First-principles data

LaSn in Pm-3m by r²SCAN → energy of formation -0.73 eV/atom